compound, method, remark, result
CH₃N(CH₂)CH₃* dissociation to CH₃N(CH)CH₃* + H* at the (111) surface of rhodium, harmonic transition-state theory on RPBE//rev-vdW-DF2, -, "log10 of the rate constant of the forward reaction in s⁻¹ at 200 °C 8.6; log10 of the rate constant of the forward reaction in s⁻¹ at 300 °C 9.3; log10 of the rate constant of the forward reaction in s⁻¹ at 400 °C 9.8; log10 of the reverse rate constant in s⁻¹ at 300 °C, per site at unit coverages 7.4"
MoOI₃* dissociation to MoOI₂* + I* at the (110) surface of molybdenum, harmonic transition-state theory on optB88-vdW//rev-vdW-DF2, "the same calculation in rev-vdW-DF2 missed its lab check on barriers; the barrier may be too low, as DFT didn't follow the whole path", "log10 of the rate constant of the forward reaction in s⁻¹ at 200 °C 10.4; log10 of the rate constant of the forward reaction in s⁻¹ at 300 °C 10.8; log10 of the rate constant of the forward reaction in s⁻¹ at 400 °C 11.0; log10 of the reverse rate constant in s⁻¹ at 300 °C, per site at unit coverages 8.7"
"transfer of the CH₃C(CH₂)(CH₃)N ligand from adsorbed W(CH₃C(CH₂)(CH₃)N) to the W(110) surface, giving W* and CH₃C(CH₂)(CH₃)N*", harmonic transition-state theory on rev-vdW-DF2, this method missed its lab check on barriers; the saddle is mainly another motion than the bond's breaking, "log10 of the rate constant of the forward reaction in s⁻¹ at 200 °C 11.0; log10 of the rate constant of the forward reaction in s⁻¹ at 300 °C 11.3; log10 of the rate constant of the forward reaction in s⁻¹ at 400 °C 11.5; log10 of the reverse rate constant in s⁻¹ at 300 °C, per site at unit coverages 9.0"
Al–ligand bond scission in Al(N(CH₃)₂)Cl* yielding AlCl* and N(CH₃)₂* on the Al/Co-terminated (110) surface of CoAl, harmonic transition-state theory on RPBE//rev-vdW-DF2, -, "log10 of the rate constant of the forward reaction in s⁻¹ at 200 °C 5.0; log10 of the rate constant of the forward reaction in s⁻¹ at 300 °C 6.3; log10 of the rate constant of the forward reaction in s⁻¹ at 400 °C 7.2; log10 of the reverse rate constant in s⁻¹ at 300 °C, per site at unit coverages 9.2"
CH₃CO* dissociation to CH₂CO* + H* at the (111) surface of iridium, harmonic transition-state theory on optB88-vdW//rev-vdW-DF2, the same calculation in rev-vdW-DF2 missed its lab check on barriers, "log10 of the rate constant of the forward reaction in s⁻¹ at 200 °C 1.8; log10 of the rate constant of the forward reaction in s⁻¹ at 300 °C 3.5; log10 of the rate constant of the forward reaction in s⁻¹ at 400 °C 4.8; log10 of the reverse rate constant in s⁻¹ at 300 °C, per site at unit coverages 6.4"
the reaction Nb(cyclo[CCHCHCHCH])(Cp)* → Nb(Cp)* + cyclo[CCHCHCHCH]* on Si-terminated NbSi2(10-12), harmonic transition-state theory on RPBE//rev-vdW-DF2, "the barrier may be far too high, as the path may not begin at the reactant's lowest pose", log10 of the rate constant of the forward reaction in s⁻¹ at 200 °C 7.3; log10 of the rate constant of the forward reaction in s⁻¹ at 300 °C 8.4; log10 of the rate constant of the forward reaction in s⁻¹ at 400 °C 9.2
the reaction cyclo[C(CH2CH2)CHCHCHCHCH]* → cyclo[C(CHCH2)CHCHCHCHCH]* + H* on Ru(10-15), harmonic transition-state theory on r2SCAN+rVV10//rev-vdW-DF2, the same calculation in rev-vdW-DF2 missed its lab check on barriers, "log10 of the rate constant of the forward reaction in s⁻¹ at 200 °C 9.9; log10 of the rate constant of the forward reaction in s⁻¹ at 300 °C 10.5; log10 of the rate constant of the forward reaction in s⁻¹ at 400 °C 10.9; log10 of the reverse rate constant in s⁻¹ at 300 °C, per site at unit coverages 1.9"
splitting of chemisorbed SiCl₂N(CH₃)₂ into adsorbed SiClN(CH₃)₂ and a chlorine adatom on Si-terminated MoSi₂(112) with the tetragonal structure, harmonic transition-state theory on rev-vdW-DF2, this method missed its lab check on barriers, "log10 of the rate constant of the forward reaction in s⁻¹ at 200 °C 10.6; log10 of the rate constant of the forward reaction in s⁻¹ at 300 °C 11.0; log10 of the rate constant of the forward reaction in s⁻¹ at 400 °C 11.3; log10 of the reverse rate constant in s⁻¹ at 300 °C, per site at unit coverages 9.7"